Formula & Case & Method & Remark & A_iso(⁷⁵As) [MHz] & ⁷⁵As anisotropic HFCC (A∥ − A_iso)/2 [MHz] \\
\hline
GaAs & As monovacancy, charge +2, spin 1/2, about C3v symmetry, nucleus: As with 4 Ga at 2.45 to 2.46 Å, 6.02 Å from the atom with the most spin, mean of 3 alike & r²SCAN on HSE06 geometries & this charge is never the stable one; the isotropic part lacks core polarization; in a test radical the isotropic part was over 25% off the all-electron value & 10.2 & 3.20 \\